Q: What does r2SCAN give for TlGa(SeO4)2 (C2/m)?
A: The field gradient Vzz (Tl) is -6.67 ×10²¹ V/m², the field gradient's asymmetry (Tl) is 0.46, the field gradient Vzz (Ga) is 1.54 ×10²¹ V/m², the field gradient's asymmetry (Ga) is 0.97, the quadrupole coupling size (Ga) is 6.35 MHz and the highest NQR line (Ga) is 3.64 MHz.

Task: estimate the r2SCAN result for HfTiP2 (P-6m2).
Answer: states at the Fermi level 0.34 per eV per atom

Q: What does r2SCAN give for Tl2PtTe3O12 (R-3m)?
A: The electron density of states mass is 4.2 m_e, the effective density of conduction states at 300 K is 2.2e+20 per cm³, the distance to the next conduction band is 0.70 eV, the hole mass is 2.7 m_e, the hole density of states mass is 5.8 m_e and the effective density of valence states at 300 K is 3.5e+20 per cm³.

Q: What does r2SCAN+rVV10 shifted to the HSE06 gap give for Fr2TlBiI6 (Fm-3m)?
A: The refractive index at long wavelengths is 2.45, the electronic permittivity is 6.01, the refractive index at 589 nm is 3.04, the onset of direct absorption at 1 per μm is 1.53 eV, the computed onset above band gap is 0.03 eV and the onset of direct absorption at 10 per μm is 2.23 eV.